First-principles data

- Ga1 S8 Ti2 V2(110) slab (Imm2), film 9.7 angstroms in thickness: hybrid DFT (HSE06) ionization energy 5.9 eV
- Cu1 La8 Sn2(010) slab (P-1), film 6.4 angstroms in thickness: hybrid DFT (HSE06) work function Φ 3.2 eV
- Cs2ZnF5 (P4/mmm): DFT (r2SCAN) a-axis lattice constant 6.421 angstrom, unit-cell parameter c 4.125 angstrom, ρ_calc 4.160 g/cc, avg. NN distance rNN 2.221 angstrom, avg. NN distance (F) 1.937 angstrom
- Al3 Pt5 (Pbam), nickel substituting for platinum (next to 5 Al and 7 Pt), 1 out of 20: DFT (r2SCAN) a-axis lattice constant 5.389 angstrom, lattice constant b 10.74 angstrom, unit-cell parameter c 3.972 angstrom, mean dopant-site bond length (CN = 12) 2.701 angstrom, change in average atomic volume -1.040 %
- Ga1 Ge2 Ni2(100) slab (Pmmn), film 4.0 angstroms in thickness: r²SCAN+rVV10 average DOS within approximately ±0.2 eV of the Fermi level 0.500 states/eV per atom
- Fe1 Sn2 Y6 (P-62m): PET-OMat-S (machine-learned potential) heat of formation -0.4 eV/atom
- Al2 Mg2 Se3 Te2 (P-3m1), freestanding sheet, 2-layer-thick film: r²SCAN+D4 theoretical smallest valence-to-conduction band gap at the same k-point 2.626 eV
- As7 B2 Ga1 In4 (Imm2), mercury substituting for indium (site 2 of 2), 1 out of 8: DFT (r2SCAN) a-axis lattice constant 3.899 angstrom, lattice constant b 28.50 angstrom, unit-cell parameter c 5.702 angstrom, mean dopant-site bond length (CN = 4) 2.618 angstrom, change in average atomic volume -0.834 %
- Ag1 Sb3 Sn2 (Cc), neutral antimony vacancy (site 3 of 3), 36-atom supercell, elemental reference states: DFT (PBEsol) formation enthalpy 0.8 eV
- KCoCl3 (P63/mmc), (10-10) surface, 5.9 Å film: DFT (PBEsol) work function Φ 4.6 eV
- Ag1 Al2 Au2 Sr1(10-10) slab (P-3m1), film 11.5 angstroms in thickness: DFT (r2SCAN) avg. NN distance rNN 2.688 angstrom, z_max − z_min of the slab's atomic positions 10.22 angstrom, minimum distance between any two atoms 2.465 angstrom
- Cu2 Mo1 Pt3(110) slab (P4/mmm), film 11.7 angstroms in thickness: DFT (r2SCAN) average DOS within approximately ±0.2 eV of the Fermi level 0.772 states/eV per atom
- In2 Se6 Ta3(10-11) slab (R32), film 5.0 angstroms in thickness: hybrid DFT (HSE06) work function Φ 4.4 eV
- Ti3In (I4/mmm), (100) surface, 8.0 Å film: DFT (r2SCAN) average DOS within approximately ±0.2 eV of the Fermi level 1.076 states/eV per atom
- Ag4 Au4 Pd1(001) slab (I4/mmm), film 4.0 angstroms in thickness: PET-MAD-S 1.6 (machine-learned potential) surface energy σ 1.2 J m⁻²
- FeCo2B (Pnma), (010) surface, 13.0 Å film: DFT (r2SCAN) surface energy σ 2.9 J m⁻²
- YGaSe2 (R-3m), neutral Se-on-Ga antisite, 28-atom cell, from the pure elements: MS0 formation enthalpy 2.5 eV
- Fe1 Y4 Zn3 (P4/mmm), magnesium substituting for zinc (14-fold site), 1 out of 12: hybrid DFT (HSE06) (remark: doubtful: the cell isn't fully relaxed) average DOS within approximately ±0.4 eV of the Fermi level 0.620 states/eV per atom, spin polarization near the Fermi level -1.31 %, net spin magnetic moment per cell 7.048 μ_B, highest spin magnetic moment among all atomic sites 3.369 μ_B
- TaCr2 (Fd-3m): DFT (PBEsol) average DOS within approximately ±0.4 eV of the Fermi level 1.053 states/eV per atom
- ordered TiTa0.25Nb0.75C2 (C2/m), neutral niobium vacancy (site 1 of 2), 48-atom supercell, elemental reference states: DFT (PBEsol) formation enthalpy 6.3 eV
- ordered Cu2Zn0.5Cd0.5PbTe4 (Amm2): hybrid DFT (HSE06) (remark: doubtful: it includes the strain energy of another functional's geometry) enthalpy of mixing ΔH_mix from the I-42m end members Cu2CdPbTe4 and Cu2ZnPbTe4 4.034 meV per atom
- iron(III) fluoride (I41/amd): r²SCAN+rVV10 highest spin magnetic moment among all atomic sites 4.150 μ_B; vs measured: FeF3 (pyrochlore, Fd-3m): ordered moment = 3.32 μB (for Fe, neutron diffraction)
- Cu5 Ni2 Pt1(100) slab (I4/mmm), film 3.6 angstroms in thickness: DFT (r2SCAN) total magnetic moment per atom 0.2 μB per atom
- calcium hafnate(11-20) slab (R-3), film 8.3 angstroms in thickness: AM05 EA 1.7 eV
- lutetium orthovanadate (C2/c), iridium substituting for lutetium, 1 out of 4: HSE12s theoretical maximum gap around the Fermi energy 2.984 eV, theoretical highest occupied to lowest unoccupied eigenvalue gap 2.984 eV; vs measured: undoped LuVO4 (I41/amd): band gap = 3.8 eV (single crystal)
- TaCo2Ni (I-4m2), (100) surface, 7.2 Å film: DFT (PBEsol) surface energy σ 3.2 J m⁻²
- LaNiRhSn2 (P4/nmm): r²SCAN+rVV10 average DOS within approximately ±0.2 eV of the Fermi level 0.473 states/eV per atom
- copper antimony disulfide (P-1): hybrid DFT (HSE06) theoretical maximum gap around the Fermi energy 1.866 eV, theoretical highest occupied to lowest unoccupied eigenvalue gap 1.866 eV; vs measured: CuSbS2 (Pnma): band gap = 1.5 eV (direct, p-type)
- Al1 Hf1 Pt1 Rh1 (I-4m2), silicon substituting for aluminum, 1 out of 8: AM05 average DOS within approximately ±0.4 eV of the Fermi level 0.494 states/eV per atom
- As3 S6 Sc1 (P21/m), cadmium substituting for arsenic (site 1 of 3), 1 out of 12: r²SCAN+D3(BJ) energy of substitution -0.7 eV
- Au3 Ga6 Sr2(10-10) slab (P-62m), film 20.3 angstroms in thickness: r²SCAN+rVV10 work function Φ 3.5 eV
- Sc2BiSe (R-3m), (10-10) surface, 3.4 Å film: r²SCAN+D3(BJ) average DOS within approximately ±0.2 eV of the Fermi level 1.122 states/eV per atom